With PBEsol, we obtain for B-type Y2O3 (under 20 GPa pressure) an optical absorption threshold at 10 per micron of 5.030 eV, a reflectivity R(λ = 589 nm) of 14.31 %, a refractive index at 589 nm of 2.217, a k at 589 nm of 0.000, a refractive index at 193 nm of 2.862 and a k at 193 nm of 0.738. In experiments on Y2O3 (B, C2/m) at ambient pressure, the refractive index is 1.97 (at 589 nm).

With M05-2X, we obtain for rhombohedral La2PbI2 (#166) an optical absorption threshold at 10 per micron of 3.012 eV, a reflectivity R(λ = 589 nm) of 22.57 %, a refractive index at 589 nm of 2.810, a k at 589 nm of 0.000, a refractive index at 193 nm of 2.554 and a k at 193 nm of 1.440.

With rev-vdW-DF2, we obtain for trigonal MgAl2HfO6 (#164) an optical absorption threshold at 10 per micron of 5.082 eV, a reflectivity R(λ = 589 nm) of 11.20 %, a refractive index at 589 nm of 2.006, a k at 589 nm of 0.002, a refractive index at 193 nm of 1.989 and a k at 193 nm of 0.564.

Calculations on trigonal HgPbS (#156) with LDA yield an optical absorption threshold at 10 per micron of 1.194 eV, a reflectivity R(λ = 589 nm) of 48.67 %, a refractive index at 589 nm of 4.641, a k at 589 nm of 2.084, a refractive index at 193 nm of 0.716 and a k at 193 nm of 1.496.

Calculations on orthorhombic Bi2O2Se (#71) (at the lattice parameters of Bi2O2S) with r2SCAN (remark: doubtful: a control may not isolate what it is meant to, or may not be quite as described) yield an optical absorption threshold at 10 per micron of 2.021 eV, a reflectivity R(λ = 589 nm) of 37.37 %, a refractive index at 589 nm of 4.048, a k at 589 nm of 0.608, a refractive index at 193 nm of 1.220 and a k at 193 nm of 2.342.

Calculations on K5H4Br (R-3m) with WC yield an optical absorption threshold at 10 per micron of 3.551 eV, a reflectivity R(λ = 589 nm) of 8.067 %, a refractive index at 589 nm of 1.793, a k at 589 nm of 0.000, a refractive index at 193 nm of 1.505 and a k at 193 nm of 0.595.

With HSE06, we obtain for Li3AgLu4Se8 (P-3m1) an optical absorption threshold at 10 per micron of 3.203 eV, a reflectivity R(λ = 589 nm) of 22.26 %, a refractive index at 589 nm of 2.787, a k at 589 nm of 0.001, a refractive index at 193 nm of 2.667 and a k at 193 nm of 1.608.

With DD-r2SCANH, we obtain for monoclinic Mg2Ta2O7 (#12) an optical absorption threshold at 10 per micron of 7.427 eV, a reflectivity R(λ = 589 nm) of 7.693 %, a refractive index at 589 nm of 1.768, a k at 589 nm of 0.000, a refractive index at 193 nm of 2.047 and a k at 193 nm of 0.000.

With r2SCAN, we obtain for ScGa2InN4 (Pmm2) an optical absorption threshold at 10 per micron of 3.201 eV, a reflectivity R(λ = 589 nm) of 21.38 %, a refractive index at 589 nm of 2.716, a k at 589 nm of 0.102, a refractive index at 193 nm of 2.140 and a k at 193 nm of 1.774.

Calculations on monoclinic AuNCO (#6) (at the lattice parameters of AgNCO) with evGW0@r2SCAN yield an optical absorption threshold at 10 per micron of 1.627 eV, a reflectivity R(λ = 589 nm) of 30.08 %, a refractive index at 589 nm of 3.155, a k at 589 nm of 0.887, a refractive index at 193 nm of 1.732 and a k at 193 nm of 1.784.

With GW (G0W0@r2SCAN), we obtain for Li3BiO4 (I-43m) an optical absorption threshold at 10 per micron of 3.681 eV, a reflectivity R(λ = 589 nm) of 11.31 %, a refractive index at 589 nm of 2.013, a k at 589 nm of 0.000, a refractive index at 193 nm of 1.749 and a k at 193 nm of 0.507.

Calculations on CsNa2CdF5 (Immm) with HSE06 yield an optical absorption threshold at 10 per micron of 7.725 eV, a reflectivity R(λ = 589 nm) of 3.146 %, a refractive index at 589 nm of 1.431, a k at 589 nm of 0.000, a refractive index at 193 nm of 1.559 and a k at 193 nm of 0.000.

Calculations on cubic Kr (#225) (under 8 GPa pressure) with r2SCAN+D3(BJ) yield an optical absorption threshold at 10 per micron of 9.695 eV, a reflectivity R(λ = 589 nm) of 6.271 %, a refractive index at 589 nm of 1.668, a k at 589 nm of 0.000, a refractive index at 193 nm of 1.815 and a k at 193 nm of 0.000. As measured, Kr (solid, Fm-3m) at ambient pressure has a refractive index of 1.346 (at 546.1 nm, solid at the triple point).

With HSE06, we obtain for trigonal SnPbMg2Se2Te2 (#156) (-3% biaxial strain in (0001), no Poisson relaxation) an optical absorption threshold at 10 per micron of 2.695 eV, a reflectivity R(λ = 589 nm) of 27.82 %, a refractive index at 589 nm of 3.232, a k at 589 nm of 0.001, a refractive index at 193 nm of 1.486 and a k at 193 nm of 1.783.

Calculations on rhombohedral MgZn5S4Te2 (#146) with r2SCAN0 yield an optical absorption threshold at 10 per micron of 4.892 eV, a reflectivity R(λ = 589 nm) of 16.06 %, a refractive index at 589 nm of 2.337, a k at 589 nm of 0.000, a refractive index at 193 nm of 2.970 and a k at 193 nm of 1.594.

Calculations on orthorhombic BeCu2GeS4 (#40) with B3PW91 yield an optical absorption threshold at 10 per micron of 2.794 eV, a reflectivity R(λ = 589 nm) of 22.74 %, a refractive index at 589 nm of 2.823, a k at 589 nm of 0.000, a refractive index at 193 nm of 3.008 and a k at 193 nm of 1.250.

With HSE06, we obtain for NiAs-type BaO (#194) (biaxially strained by -1.6% in the (11-20) plane) an optical absorption threshold at 10 per micron of 5.136 eV, a reflectivity R(λ = 589 nm) of 10.96 %, a refractive index at 589 nm of 1.990, a k at 589 nm of 0.000, a refractive index at 193 nm of 2.442 and a k at 193 nm of 0.828. Experimentally, unstrained BaO (halite type, Fm-3m) has a refractive index of 1.958 (at 589 nm).

With r2SCAN, we obtain for monoclinic Cd2LuSbO6 (#12) an optical absorption threshold at 10 per micron of 3.953 eV, a reflectivity R(λ = 589 nm) of 13.52 %, a refractive index at 589 nm of 2.163, a k at 589 nm of 0.002, a refractive index at 193 nm of 2.166 and a k at 193 nm of 0.534.

With rev-vdW-DF2, we obtain for P4Se2S3 (C2/c) an optical absorption threshold at 10 per micron of 1.434 eV, a reflectivity R(λ = 589 nm) of 36.90 %, a refractive index at 589 nm of 3.559, a refractive index at 193 nm of 1.996 and a k at 193 nm of 1.735.

With r2SCAN, we obtain for AuAlTiSe4 (I-4) (on the lattice of AgAlTiSe4) an optical absorption threshold at 10 per micron of 1.548 eV, a reflectivity R(λ = 589 nm) of 39.38 %, a refractive index at 589 nm of 3.661, a k at 589 nm of 1.560, a refractive index at 193 nm of 1.844 and a k at 193 nm of 1.398.

Calculations on LiTcO4 (Cmcm) with r2SCANh yield an optical absorption threshold at 10 per micron of 4.718 eV, a reflectivity R(λ = 589 nm) of 12.94 %, a refractive index at 589 nm of 2.124, a k at 589 nm of 0.000, a refractive index at 193 nm of 1.415 and a k at 193 nm of 0.818.

With r2SCAN, we obtain for tetragonal Ge2SiN4 (#122) (+2% uniaxial deformation along [001]) an optical absorption threshold at 10 per micron of 4.835 eV, a reflectivity R(λ = 589 nm) of 15.15 %, a refractive index at 589 nm of 2.275, a k at 589 nm of 0.000, a refractive index at 193 nm of 2.709 and a k at 193 nm of 0.798.

Calculations on rhombohedral LiAgPb2Cl6 (#146) with DD-r2SCANH yield an optical absorption threshold at 10 per micron of 5.652 eV, a reflectivity R(λ = 589 nm) of 10.82 %, a refractive index at 589 nm of 1.980, a k at 589 nm of 0.000, a refractive index at 193 nm of 2.852 and a k at 193 nm of 0.642.

With evGW0@r2SCAN, we obtain for Mg2Ti2Ir2InAl (P-4m2) (+1% biaxial strain in the (001) plane, other dimensions held) an optical absorption threshold at 10 per micron of 1.698 eV, a reflectivity R(λ = 589 nm) of 56.71 %, a refractive index at 589 nm of 6.180, a k at 589 nm of 2.355, a refractive index at 193 nm of 1.503 and a k at 193 nm of 2.321.

Calculations on Li3TaO4 (I-43m) with MGGAC yield an optical absorption threshold at 10 per micron of 5.877 eV, a reflectivity R(λ = 589 nm) of 10.40 %, a refractive index at 589 nm of 1.952, a k at 589 nm of 0.000, a refractive index at 193 nm of 3.034 and a k at 193 nm of 0.939.

Calculations on PbTe (P63/mmc) (+1% uniaxial strain along [0001]) with WC yield an optical absorption threshold at 10 per micron of 1.393 eV, a reflectivity R(λ = 589 nm) of 62.72 %, a refractive index at 589 nm of 4.713, a k at 589 nm of 4.235, a refractive index at 193 nm of 0.530 and a k at 193 nm of 1.723. In the lab, unstrained PbTe (Fm-3m) shows a refractive index of 5.5 (at 10600 nm, 298 K).

With HSE06+D3, we obtain for cubic GeF4 (#217) (under 3 GPa pressure) an optical absorption threshold at 10 per micron of 8.351 eV, a reflectivity R(λ = 589 nm) of 2.493 %, a refractive index at 589 nm of 1.375, a k at 589 nm of 0.000, a refractive index at 193 nm of 1.454 and a k at 193 nm of 0.000.

Calculations on β-BaHfP2O8 with SCAN yield an optical absorption threshold at 10 per micron of 5.979 eV, a reflectivity R(λ = 589 nm) of 7.008 %, a refractive index at 589 nm of 1.720, a k at 589 nm of 0.000, a refractive index at 193 nm of 2.170 and a k at 193 nm of 0.477.

Calculations on monoclinic BaCaAl4O8 (#6) (biaxially strained by -1.5% in the (100) plane) with HSE12 yield an optical absorption threshold at 10 per micron of 7.548 eV, a reflectivity R(λ = 589 nm) of 7.111 %, a refractive index at 589 nm of 1.727, a k at 589 nm of 0.000, a refractive index at 193 nm of 1.928 and a k at 193 nm of 0.000.

With PBEsol, we obtain for rhombohedral MgZn5Se6 (#155) an optical absorption threshold at 10 per micron of 2.388 eV, a reflectivity R(λ = 589 nm) of 28.02 %, a refractive index at 589 nm of 3.227, a k at 589 nm of 0.256, a refractive index at 193 nm of 1.925 and a k at 193 nm of 2.033.

Calculations on KTlC2O6 (R-3) with r2SCAN yield an optical absorption threshold at 10 per micron of 3.489 eV, a reflectivity R(λ = 589 nm) of 9.612 %, a refractive index at 589 nm of 1.899, a k at 589 nm of 0.000, a refractive index at 193 nm of 1.557 and a k at 193 nm of 0.123.

With r2SCAN, we obtain for rhombohedral CsICl6 (#148) an optical absorption threshold at 10 per micron of 2.721 eV, a reflectivity R(λ = 589 nm) of 19.13 %, a refractive index at 589 nm of 2.555, a k at 589 nm of 0.000, a refractive index at 193 nm of 0.936 and a k at 193 nm of 0.000.